[DFT-PBEsol] SrMnF₅ (C2/c), Br dopant on a F site (site 1 of 3), on 1 of 20 sublattice sites (remark: not the ground state): net magnetic moment of the simulation cell (spin only) = 16 μ_B, maximum site-projected spin moment = 3.309 μ_B
[DFT-PBEsol] Ca₂ZrPbO₆ (R3): Voigt–Reuss–Hill shear modulus = 61.75 GPa, aggregate Young's modulus Y (VRH) = 160.9 GPa, elastic stiffness constant C11 = 243.7 GPa, elastic stiffness constant C12 = 117.4 GPa, elastic stiffness constant C13 = 89.50 GPa, elastic stiffness constant C33 = 173.3 GPa
[MACE-MPA-0 (machine-learned potential)] InGaAl₂N₄ (I-42m), Sn dopant on an Al site, on 1 of 8 sublattice sites: substitutional energy = 3.15 eV
[DFT (LDA)] ScNi₂Al₃ (P6₃/mmc), Cu dopant on a Ni site, on 1 of 16 sublattice sites (remark: doubtful: it includes the strain energy of another functional's geometry): substitutional energy = 0.98 eV
[rev-vdW-DF2] ThAu₂In (Fm-3m), (1 1 0)-oriented surface, 12.5 Å thick film: theoretical E_gap = 0.00 eV
[DFT (r2SCAN)] Ni2GeO4 (Fd-3m), Br substituting for O, 1 in 16: unit-cell edge length a = 8.376 Å, mean separation between the doped site and its nearest neighbour (NN) = 2.371 Å, change in cell volume per atom = 5.704 %
[r2SCAN+D3(BJ)-ATM] Cs₂SbSnH (P-1), neutral Cs vacancy (15-fold site), 30-atom cell, μi = μi(pure element) (remark: doubtful: it includes the strain energy of another functional's geometry): E_form = 2.02 eV
[TASK] InAl₂NAs₂, (11-20) slab, ~8 Å thick, indexed on the ordered crystal's axes: ionization energy = 5.58 eV